{"compound": "the reaction SiClF3* → SiClF2* + F* on Co/Si-terminated CoSi2(110)", "method": "rev-vdW-DF2", "remark": "DFT didn't follow the whole path", "breaking Si-F bond distance at the TS [angstrom]": 1.76, "modulus of the imaginary harmonic frequency of the transition structure on a rigid slab [1/cm]": 50, "q_Bader(ads) at the TS [e]": -0.64, "zero-point vibrational energy correction to the forward reaction barrier [eV]": -0.05}